We ran HSE06+D3 on KCOF3 (P21/c) and found that its volume is 13.8 Å³ per atom. When Tm10Pb4C3 (I4/mmm) is calculated with DFT-r2SCAN, the volume is 23.4 Å³ per atom.